Computed values

1. CoSi [P2₁3, No. 198], freestanding 0.66 nm thick membrane with (100) surface orientation, made, 12 atomic layers thick, Co/Si termination on both sides, each cut 0.87 Å above the adjacent Co/Si layer, ordered O adsorption on the top side at a coverage of 5.2 atoms/nm²: PBEsol on rescaled r²SCAN geometries density of states at the Fermi level (per atom of the conductor) 0.716 states/(eV atom)
2. NTi [Fm3̄m, No. 225], random substitution of nitrogen by chlorine, concentration 24% on the nitrogen sublattice, 12.0 per 100 sites overall: r²SCAN on PBEsol geometries density of states at the Fermi level 0.48 states/(eV atom)
3. Al [Fm3̄m, No. 225], freestanding 0.69 nm thick membrane with (111) surface orientation, made, slab of 3 atomic layers, ordered H adlayer (7.3 atoms/nm²) on the top surface: PBEsol on rescaled r²SCAN geometries density of states at the Fermi level (per atom of the conductor) 0.477 states/(eV atom)
4. Ni₃Si [Pm3̄m, No. 221], randomly distributed Ni vacancies, concentration 8% on the nickel sublattice, 5.8 per 100 sites overall: PBEsol density of states at the Fermi level 0.46 states/(eV atom)
5. Co [Fm-3m], free-standing 0.59 nm diameter [100] nanowire, 9 atoms per repeat: PBEsol (remark: a lower magnetic state may have been missed) density of states at the Fermi level 1.34 states/(eV atom)
6. Rh [Fm3̄m, No. 225], random substitution of rhodium by silicon, defect-to-lattice-site ratio 5.8:100: r²SCAN on PBEsol geometries density of states at the Fermi level 1.1 states/(eV atom)
7. NiSi [Pnma, No. 62], freestanding nanowire (growth direction [010], diameter 1 nm), Ni₁₁Si₁₁ per period, 22 atoms in total: PBEsol on rescaled r²SCAN geometries density of states at the Fermi level 0.535 states/(eV atom)
8. AlCu₃ [Pmmn, No. 59], atomic site-swapping disorder, long-range order parameter S = 0.00, with 1 fully ordered and 0 fully disordered: PBEsol density of states at the Fermi level 0.30 states/(eV atom), energy above the perfect crystal 0.069 eV/atom
9. CTa [Fm3̄m, No. 225], random substitution of carbon by oxygen, concentration 12% on the carbon sublattice, 5.8 per 100 sites overall: PBEsol density of states at the Fermi level 0.33 states/(eV atom)
10. MoP [P6̄m2, No. 187], freestanding nanowire (growth direction [0001], diameter 0.59 nm), Mo₃P₃ per period, 6 atoms in total: PBEsol + non-self-consistent spin-orbit coupling on rescaled r²SCAN geometries density of states at the Fermi level 0.131 states/(eV atom)
11. NiAl [Pm-3m], free-standing 0.61 nm thick (110) film, 3 atomic layers, with 8.6 F atoms/nm² adsorbed in an ordered layer on the top face: PBEsol on rescaled r²SCAN geometries density of states at the Fermi level (per atom of the conductor) 0.511 states/(eV atom)
12. W [Im-3m], randomly placed interstitial B atoms, 12.0 per 100 lattice sites: r²SCAN on PBEsol geometries density of states at the Fermi level 0.46 states/(eV atom)